{"compound": "tetragonal AgAsSn", "space_group": "P42/mmc, #131", "method": "DFT-PBEsol", "bulk modulus [GPa]": 51}
{"compound": "monoclinic InN4Sc2Y", "space_group": "P2/m, #10", "system": "[100]–[010] shear strain: +1.5%", "method": "DFT-PBEsol", "remark": "without LO-TO splitting", "maximum zone-center phonon frequency (no LO-TO splitting) [1/cm]": 612}
{"compound": "trigonal AlGa5N6", "space_group": "P31m, #157", "system": "ε_[11-20] = +2%, uniaxial", "method": "DFT-PBE", "V/N [Å^3/atom]": 11.7}
{"compound": "cubic ordered BaZr0.5Ti0.5O3", "space_group": "Fm-3m, #225", "system": "ε_[001] = +2%, uniaxial", "method": "hybrid DFT (HSE06)", "theoretical min. direct gap [eV]": 3.868}